tetragonal LaVO4 (I41/amd), at 1.5 GPa by HSE06+BSE (remark: doubtful) => binding energy of the first direct exciton 1.035 eV, photon energy of the first optically allowed exciton resonance 4.028 eV, RI at 589 nm (incl. excitons) 2.112
In5As4Sb (I-4), +1.2% shear strain between [001] and [110] by DFT (PBEsol) => elastic strain energy 0.407 meV per atom, shear stress σ_s 0.380 GPa
AgCd2InS4 (I-42m) by DFT (PBEsol) (remark: doubtful) => mean clamped-ion dielectric constant 7.458, mean κ_lat (T = 300 K) 3.941 W m⁻¹ K⁻¹, lattice thermal conductivity perpendicular to the c axis at room temperature 3.859 W m⁻¹ K⁻¹, c-axis κ_lat at room temperature 4.105 W m⁻¹ K⁻¹, κ_l,avg (300 K, no isotope scattering) 3.974 W m⁻¹ K⁻¹, isotropically averaged refractive index n(λ → ∞) 2.731
IrGe (P4/nmm) by HSE06 hybrid DFT => wavenumber of the lowest-lying optical phonon at the Brillouin zone centre (negative if imaginary) 70.68 cm⁻¹
Zn2PbO4 (Fd-3m), with the lattice vectors of Ni2PbO4 by DFT (PBEsol) => wavenumber of the lowest-lying optical phonon at the Brillouin zone centre (negative if imaginary) 95.14 cm⁻¹
Rb4Au4Se2TeS (Imm2), at 6 GPa by revTPSS => theoretical E_gap 1.72 eV
Cd3Hg2Se5 (I-4m2) by PET-OMat-S (machine-learned potential) => wavenumber of the lowest-lying optical phonon at the Brillouin zone centre (negative if imaginary) 21.11 cm⁻¹
Te (Pm-3m), external pressure of 3 GPa by HSE06 hybrid DFT => density of states within about 0.2 eV of the Fermi energy 0.479 states/eV per atom, ⟨v_F⟩ 17.85 10⁵ m/s
NbWSbP (Imm2) by PET-OMat-S (machine-learned potential) => incompressibility 160 GPa
CuAl3P2Se2 (P-4m2), biaxially strained by -1% in the (001) plane by PET-OMat-S+D3(BJ) (machine-learned potential) => elastic strain energy 1.405 meV per atom, average in-plane stress (tensile positive) -1.098 GPa
La4S2TeSeH4 (C2/m), +1.5% biaxial strain in the (010) plane, other dimensions held by r2SCAN meta-GGA => elastic strain energy 4.721 meV per atom, average in-plane stress (tensile positive) 2.463 GPa
LaHgAsO (P4/nmm) by HSE06 hybrid DFT => theoretical E_gap 0.85 eV